DFT results

At the PBEsol on HSE06 geometries level, Al on Si's site next to interstitial H in α-quartz SiO2 (P3221) (charge -1, spin 1/2, about C1 symmetry, nucleus: O with 1 Si at 1.57 Å and 1 Al at 1.73 Å, 2.24 Å from the atom with the most spin) (remark: this charge is never the stable one) shows an isotropic hyperfine interaction with the oxygen-17 nucleus of -46.2 MHz, an electron–nuclear dipolar coupling constant T for ¹⁷O (A∥ = A_iso + 2T) of -6.25 MHz, a ¹⁷O NQCC of -3.47 MHz and a net unpaired spin inside the atomic Voronoi polyhedron of 0.039 electrons.
At the HSE06 hybrid DFT level, a Si atom occupying a Hf lattice site in ferroelectric orthorhombic HfO2 (charge -1, spin 1/2, about C1 symmetry, nucleus: O with 1 Si at 1.71 Å and 2 Hf at 2.11 to 2.23 Å, 1.71 Å from the atom with the most spin) (remark: the electron may be partly the host's own) shows an isotropic hyperfine interaction with the oxygen-17 nucleus of -52.9 MHz, an electron–nuclear dipolar coupling constant T for ¹⁷O (A∥ = A_iso + 2T) of -7.70 MHz, a ¹⁷O NQCC of 3.31 MHz, a η_EFG of 0.84, a net unpaired spin inside the atomic Voronoi polyhedron of 0.049 electrons and a PAW-sphere s spin population of the atom of 0.006 electrons.